Calculated properties

Calculations on AlGe₂O₅(OH) (space group Pnma) (gap: G0W0, wavelength: 589, thickness: 500) with r²SCAN yield a calculated EP at the smallest direct gap of 0.00 eV. Calculations on Os₇ZnB₂ (space group P3m1) with GGA-PBE yield a net spin moment of 0.0 Bohr magnetons per atom. Calculations on RbAuS (space group Cmcm) with HSE yield a calculated band gap of 2.9 eV. With r²SCAN, we obtain for ZnBe₂N₂ (space group I4/mmm) a formation energy from the elements of -0.8 eV atom⁻¹. With r2SCAN+U, we obtain for Mn2VO6 (space group P1) (remark: the magnetic order is undecided) a net spin moment of 0.0 Bohr magnetons per atom. Calculations on Tl2CrBr4 (space group Cmce) with r2SCAN+U yield a largest atom-resolved magnetic moment of 3.60 μB, a μ_0M_s of 0.20 T and an energy by which FM order is favored over the best competing order of 1 meV per magnetic atom. With r²SCAN, we obtain for Li₄MgN₂ (space group R-3m) a formation energy from the elements of -0.6 eV atom⁻¹. With r²SCAN, we obtain for Rh₃CdPbS₂ (space group R-3m) a net spin moment of 0.0 Bohr magnetons per atom. With r2SCAN+U, we obtain for Cs3NiO2(O2) (space group P-1) a mass density of 4.79 g/cm3 and a signed distance to the hull of all other phases (positive above) of 34 meV/atom. With r2SCANh, we obtain for Li₂MgHfO₄ (space group I-4m2) a mean atomic volume of 10 Å³/atom. With r2SCAN+U, by a search for non-collinear orders, we obtain for FeSbO₄ (space group Cm) a M_tot (noncollinear) of 1.67 μB per formula unit. Calculations on LuCuBeS₃ (space group Cmc2₁) with r²SCAN yield a mean atomic volume of 19 Å³/atom. With r²SCAN, we obtain for PrAcN2 (space group Cmmm) a formation energy from the elements of -1.3 eV atom⁻¹. With r²SCAN, we obtain for Li3Zr5N7 (space group P3m1) a net spin moment of 0.0 Bohr magnetons per atom. Calculations on Pt₂SBr₂ (space group Pmmm) with HSE yield a calculated lowest direct bandgap of 1.78 eV. With HSE, we obtain for SrCaSn (space group Pnma) a formation energy from the elements of -0.7 eV atom⁻¹.